First-principles data

| formula | case | theory | remark | result |
|---|---|---|---|---|
| a Si vacancy with added 2 H near the interface of HfO2 on Si(001) | 3.1 Å into the Si from interface 1, the upper (001) face of Si against HfO2 | HSE | one site in one model; includes a wider rearrangement of the stack; not checked against measurements | energy released on binding 2 free H atoms at constant charge 0 5.80 eV |
| amorphous GeSe | reaction Ge-Ge + H2S → Ge-SH + H-Ge of one molecule with one Ge-Ge bond, at one 2.6 Å bond picked for a low transition state, with the attacked Ge bonded to 2 Se and 1 Ge, and the leaving Ge to 2 Se and 2 Ge at angles of 103°, 110° and 127° to the bond | rev-vdW-DF2 on r2SCAN+rVV10 geometries | barely checked against measurements; a learned potential made the glass; other bonds change too; probably about 0.2 eV too low, to judge by coupled cluster on molecules; includes a lasting rearrangement of the glass | barrier height ΔE‡ relative to the infinitely separated molecule and glass 0.72 eV |